Computed values

With r2SCAN, we obtain for tetragonal Pd2PtCo (I-4m2, no. 119) (at the lattice parameters of CoPtNi2) a spin polarisation near the Fermi level of -44.12 % and a largest spin moment on one atom of 2.068 μB. Calculations on orthorhombic Mg5TeSe4 (Immm, no. 71) (biaxially strained by +2% in the (100) plane) with r2SCAN (remark: doubtful) yield an electron effective mass of 0.30 electron masses. With LDA, we obtain for rhombohedral WTa4SSe9 (R3m, no. 160) a density of states within about 0.4 eV of the Fermi level of 0.548 states/eV per atom. With r2SCAN, we obtain for antiperovskite SnSr3O (remark: doubtful: the gap is so narrow that the bands may be crossed or inverted) a theoretical band gap of 0.0 eV.